{"formula": "tetragonal InSc₂YP", "sg": "P4/mmm", "xc": "DFT-r2SCAN", "V/N [Å³/atom]": 25}